Calculated properties

crystal  symmetry  theory  result
CoPt2RuSi4  Pm  DFT-PBEsol  magnetic moment 0.02 μ_B/atom
ordered YSc0.5In0.25Ga0.25N2  Cm  DFT-PBEsol  volume per atom 12.8 Å³ per atom